At the SevenNet-l3i5 (machine-learned potential) level, PbIr2S6 (space group P-31m) (remark: without LO-TO splitting) shows a highest optical phonon frequency at Γ of 410 cm⁻¹.
According to PBEsol, UAu2 (space group Cmmm) ((001) in-plane biaxial strain of +3%, no out-of-plane cell relaxation) has a magnetization M of 0.0 μB/atom.